Calculations on a Na_i center in Mo1 O6 Sr3 [R-3] with r²SCAN, against HSE06's band edges yield a donor energy level below the bottom of the conduction band of 0.98 eV and a deepest defect level measured from the nearest band edge of 0.98 eV.

With r²SCAN+rVV10, we obtain for Ni2 Te3 V1 [P63/mmc] (elements: metals) a ΔE for the lowest-energy site swap of two unlike atoms of -0.04 eV.

Calculations on As1 Ge1 Te3 [R-3] with r²SCAN+rVV10 yield a formation energy from the elements of 0.0 eV/atom.

Calculations on Al9 Ba1 Ni2 [P6/mmm] with r2SCAN meta-GGA yield a mean atomic volume of 18 A^3/atom.

With r2SCAN meta-GGA, we obtain for KAuHg3 [Cmcm] a formation energy from the elements of -0.2 eV/atom.

Calculations on the Ba1 I6 Rb4 (21-31) surface [R-3c] with r²SCAN+rVV10 (remark: perhaps lowered by a distortion) yield a surface energy per unit area of 0.2 J m⁻².

With r²SCAN+rVV10, we obtain for Al1 Ba2 Se4 [P21/c] a volumetric mass density of 4.83 g/cm3, a ΔE vs. competing phases of -7 meV per atom and a cohesion energy of 4.53 eV/atom.

With r2SCAN meta-GGA, we obtain for Er4PSe3 [Cmmm] an elongation of the equilibrium crystal habit of 1.01, a flatness of the equilibrium crystal shape of 1.008, a percentage of total facet area from the dominant form in the equilibrium morphology of 65 %, an area-weighted mean surface energy from the Wulff construction of 0.70 J m⁻², a formation energy at a particle size of 5 nm of -1.864 eV/atom and a sphericity (Wulff construction) of 0.81.